Hf5In [P4/mmm], on the lattice of Nb5In / r2SCAN+SOC / density of states within about 0.2 eV of the Fermi energy 1.107 states/eV per atom
Co$_5$Al [Cmmm, no. 65] / PBEsol / density of states within about 0.2 eV of the Fermi energy 1.283 states/eV per atom / electron spin polarization in an energy window around E$_F$ -62.15 % / isotropic shear modulus μ (Hill approximation) 90.41 GPa / E$_{VRH}$ 237.4 GPa / maximum spin magnetic moment on a single atom 1.417 Bohr magnetons / Poisson's ratio from the Hill-averaged bulk and shear moduli 0.313
cubic columbium carbide, +2% biaxial strain in the (110) plane / HSE06 / density of states within about 0.2 eV of the Fermi energy 0.304 states/eV per atom / mean Fermi velocity ⟨v$_F$⟩ 9.704 10⁵ m/s / ⟨σ$_∥$⟩ (tension positive) 12.42 GPa
NiCu$_2$Pt [P4/mmm, no. 123] / WC / density of states within about 0.2 eV of the Fermi energy 1.307 states/eV per atom / mean Fermi velocity ⟨v$_F$⟩ 2.639 10⁵ m/s
V4GaSnC2 [P-6m2] / OFR2 / density of states within about 0.2 eV of the Fermi energy 0.624 states/eV per atom
fluorite-type platinum dialuminide [Fm-3m, no. 225], -2.4% uniaxial strain along [001] / r²SCAN / density of states within about 0.2 eV of the Fermi energy 0.376 states/eV per atom / mean Fermi velocity ⟨v$_F$⟩ 10.31 10⁵ m/s / elastic strain energy 3.193 meV atom⁻¹ / uniaxial normal stress (compression negative) -2.528 GPa
HfAlC$_2$ [P4/mmm, no. 123] / r2SCAN+rVV10 / density of states within about 0.2 eV of the Fermi energy 0.579 states/eV per atom / mean Fermi velocity ⟨v$_F$⟩ 4.607 10⁵ m/s
AgNiZn2 [P4/mmm], on the lattice of RhNiZn2 / vdW-DF-cx / density of states within about 0.2 eV of the Fermi energy 0.407 states/eV per atom / mean Fermi velocity ⟨v$_F$⟩ 7.482 10⁵ m/s / maximum spin magnetic moment on a single atom 0.000 Bohr magnetons
BaMg$_2$PtSi [I4mm, no. 107] / optB86b-vdW / density of states within about 0.2 eV of the Fermi energy 0.457 states/eV per atom
NbTi$_2$SiC$_4$ [P3m1, no. 156] / optB88-vdW / density of states within about 0.2 eV of the Fermi energy 0.447 states/eV per atom
TaW [Cmme, no. 67] / PBEsol / density of states within about 0.2 eV of the Fermi energy 0.676 states/eV per atom / mean Fermi velocity ⟨v$_F$⟩ 6.011 10⁵ m/s / isotropic shear modulus μ (Hill approximation) 100.8 GPa / E$_{VRH}$ 268.1 GPa / Poisson's ratio from the Hill-averaged bulk and shear moduli 0.329 / v$_L$ (polycrystal) 4.653 km/s
ZrVCu$_2$Ge$_4$ [P4mm, no. 99], on the lattice of NbVCu2Ge4 / LDA / density of states within about 0.2 eV of the Fermi energy 0.277 states/eV per atom
Au$_4$AgIn [C2/m, no. 12], -0.8% uniaxial strain along [001] / PBEsol / density of states within about 0.2 eV of the Fermi energy 0.311 states/eV per atom / elastic strain energy 0.080 meV atom⁻¹ / uniaxial normal stress (compression negative) -0.313 GPa
BaMg$_2$Cu [R3m, no. 160] / SCAN / density of states within about 0.2 eV of the Fermi energy 0.662 states/eV per atom / mean Fermi velocity ⟨v$_F$⟩ 4.968 10⁵ m/s
VAu$_4$ [I4/mmm, no. 139], -1.5% biaxial strain in the (001) plane / HSE06 / density of states within about 0.2 eV of the Fermi energy 0.443 states/eV per atom / elastic strain energy 2.726 meV atom⁻¹ / ⟨σ$_∥$⟩ (tension positive) -1.929 GPa
ZnTlF$_6$ [P-1, no. 2] / rVV10 (remark: doubtful: it relaxed to a cell whose proportions differ from the given one's by over 8%) / density of states within about 0.2 eV of the Fermi energy 1.024 states/eV per atom / isotropic shear modulus μ (Hill approximation) 15.67 GPa / E$_{VRH}$ 39.69 GPa / Poisson's ratio from the Hill-averaged bulk and shear moduli 0.267
TaNbRu [Fmmm, no. 69] / TM / density of states within about 0.2 eV of the Fermi energy 0.992 states/eV per atom
Ba$_2$N$_2$H [C2/c, no. 15] / r²SCAN / density of states within about 0.2 eV of the Fermi energy 0.393 states/eV per atom
TaTiN$_2$ [Pmn2$_1$, no. 31], on the lattice of TaWN2 / HSE12s+SOC / density of states within about 0.2 eV of the Fermi energy 0.396 states/eV per atom
CoTeI [Pmmn, no. 59] / vdW-DF2 / density of states within about 0.2 eV of the Fermi energy 0.583 states/eV per atom
PdCu [P4/mmm], on the lattice of AuCu / r²SCAN / density of states within about 0.2 eV of the Fermi energy 0.547 states/eV per atom / mean Fermi velocity ⟨v$_F$⟩ 5.541 10⁵ m/s
Ru3Ni3Ge2Si [P-62m] / r²SCAN / density of states within about 0.2 eV of the Fermi energy 0.880 states/eV per atom
TiNbGe [P4/nmm, no. 129] / r²SCAN / density of states within about 0.2 eV of the Fermi energy 0.590 states/eV per atom / orientationally averaged unscreened plasma frequency 4.166 eV / basal-plane Drude plasma energy ħω_p 4.676 eV / orientation-averaged ρλ product 12.81 10⁻¹⁶ Ω m² / ρλ figure of merit for basal-plane transport 10.24 10⁻¹⁶ Ω m² / energy per atom referenced to the P-62m structure 71.45 meV atom⁻¹
HfMo$_3$N$_4$ [Pm-3m, no. 221] / r²SCAN / density of states within about 0.2 eV of the Fermi energy 0.738 states/eV per atom